Calculated properties

Compound  Space group  Method  V/N [Å³ per atom]
ZrSc5Fe4Cu2  I4/mmm  DFT-r2SCAN  15.8
Ti5Al  Cmmm, No. 65  PET-MAD-S 1.6 (machine-learned potential)  16.9
RbKN6  I422  WC  17.5
YSc4Pd5  P4/mmm, No. 123  DFT-r2SCAN  18.6
Rh3PtAl4  Pmmm, No. 47  PET-OMat-S (machine-learned potential)  13.8
SrIr2Ge2  I4/mmm, No. 139  r2SCAN+SOC  19.0
Cd4Te3Se  P-43m  bond-order (force field)  32.3
ordered BaSn2.75Ge0.25  Imm2, No. 44  DFT-PBEsol  29.7